{"compound": "Ag3TiF9", "space_group": "Cc, #9", "method": "r²SCAN shifted to the HSE06 gap", "computed onset above band gap [eV]": 0.02, "onset of direct absorption at 10 per μm [eV]": 1.12, "efficiency of an ideal solar cell 0.5 μm thick by direct absorption [%]": 31.7}
{"compound": "TlPdI2Br6", "space_group": "P1, #1", "method": "r²SCAN+rVV10 shifted to the HSE06 gap", "computed onset above band gap [eV]": 0.24, "onset of direct absorption at 10 per μm [eV]": 1.18, "direct absorption at 589 nm [per μm]": 17, "efficiency of an ideal solar cell 0.5 μm thick by direct absorption [%]": 24.4}
{"compound": "RbZnAuS2", "space_group": "Cmme, #67", "method": "r²SCAN+rVV10 shifted to the HSE06 gap", "computed onset above band gap [eV]": 0.26, "onset of direct absorption at 10 per μm [eV]": 3.08, "direct absorption at 589 nm [per μm]": 0.00, "efficiency of an ideal solar cell 0.5 μm thick by direct absorption [%]": 6.9}
{"compound": "AgPuBr6", "space_group": "C2/m, #12", "method": "r²SCAN+rVV10 shifted to the HSE06 gap", "computed onset above band gap [eV]": 0.32, "onset of direct absorption at 10 per μm [eV]": 1.63, "efficiency of an ideal solar cell 0.5 μm thick by direct absorption [%]": 22.1}